First-principles data

According to GFN1-xTB (tight binding), Ge3Sn (P21/m, monoclinic) (+0.8% (001) biaxial strain) has an energy relative to the unstrained cell of 1.041 meV/atom and a mean in-plane stress, positive in tension of 0.800 GPa. At the GFN1-xTB (tight binding) level, W6Ag (Fmmm, orthorhombic) (-0.8% (100) biaxial strain) shows an energy relative to the unstrained cell of 1.583 meV/atom and a mean in-plane stress, positive in tension of -1.956 GPa. At the PET-OMat-S (machine-learned potential) level, Pb2ZrSnO6 (P4mm, tetragonal) (-0.75% (100) biaxial strain) shows an energy relative to the unstrained cell of 1.266 meV/atom and a mean in-plane stress, positive in tension of -1.899 GPa. According to PET-MAD-S 1.6 (machine-learned potential), SnSi5 (P3m1, trigonal) (-0.5% (0001) biaxial strain) has an energy relative to the unstrained cell of 0.586 meV/atom and a mean in-plane stress, positive in tension of -0.844 GPa. According to SevenNet-0+D3(BJ) (machine-learned potential), KNbO3 (Pm-3m, cubic) (-1.5% (110) biaxial strain) has an energy relative to the unstrained cell of 6.448 meV/atom and a mean in-plane stress, positive in tension of -5.381 GPa. According to PET-MAD-S 1.6 (machine-learned potential), orthorhombic ZnSiN2 (Pna21) (-2% uniaxial strain along [001]) has an energy relative to the unstrained cell of 5.054 meV/atom and a uniaxial stress, positive in tension of -7.790 GPa. At the MACE-MPA-0 (machine-learned potential) level, Pd3Co3Si2Ge (Pm, monoclinic) (shear strain of +6.75% between the [001] and [010] directions) shows an energy relative to the unstrained cell of 14.34 meV/atom and a shear stress of 5.000 GPa. According to r2SCAN meta-GGA, Ga4TeSeS2 (Fmm2, orthorhombic) (ε_[001] = -0.5%, uniaxial) has an energy relative to the unstrained cell of 0.108 meV/atom and a uniaxial stress, positive in tension of -0.131 GPa. At the Stillinger-Weber (force field) level, a 2D form of W2MoS6 (biaxial in-plane strain ε = +0.5%) shows an energy relative to the unstrained cell of 0.652 meV/atom and a mean in-plane stress, positive in tension of 0.729 N/m. According to GGA-PBEsol, HfSnSi2O8 (I-4m2, tetragonal) (-1.5% biaxial strain in (001), no Poisson relaxation) (remark: doubtful) has an energy relative to the unstrained cell of 7.865 meV/atom. At the GGA-PBEsol level, SrNb2O6 (P4/mmm, tetragonal) (+2.25% biaxial strain in (001), no Poisson relaxation) shows an energy relative to the unstrained cell of 18.32 meV/atom and a mean in-plane stress, positive in tension of 9.485 GPa. According to PET-OMat-S (machine-learned potential), a sheet of WMoReS6 (-1.2% uniaxial strain in its plane, at right angles to a shortest lattice vector) has an energy relative to the unstrained cell of 1.511 meV/atom and a uniaxial stress, positive in tension of -1.417 N/m.